| compound | case | theory | remark | result |
|---|---|---|---|---|
| β-Si3N4(0001) slab carrying 6.0 OH and 6.0 NH per square nanometer | recoil ejection of Si(OH) from the surface, Si(OH) recoiling as a unit along the outward normal, bound to the surface by 3 Si–N bonds, its Si initially 1.31 Å below the uppermost atom, 1.50 nm² supercell at 0 K | r²SCAN molecular dynamics | not checked against measurements | estimated outward translational kinetic energy of emitted Si(OH) far from the surface, given a recoil of 22.09 eV 1.77 eV; estimated outward translational kinetic energy of emitted Si(OH) far from the surface, given a recoil of 23.39 eV 4.46 eV |
| α-cristobalite SiO2(101) with 4.9 single silanols per nm² | recoil ejection of Si(OH) from the surface, Si(OH) recoiling as a unit along the outward normal, bound to the surface by 3 Si–O bonds, its Si initially 1.59 Å below the uppermost atom, 1.63 nm² supercell at 0 K | r²SCAN molecular dynamics | not checked against measurements | estimated outward translational kinetic energy of emitted Si(OH) far from the surface, given a recoil of 25.19 eV 1.18 eV; estimated outward translational kinetic energy of emitted Si(OH) far from the surface, given a recoil of 26.28 eV 4.16 eV; estimated outward translational kinetic energy of emitted Si(OH) far from the surface, given a recoil of 28.6 eV 7.42 eV |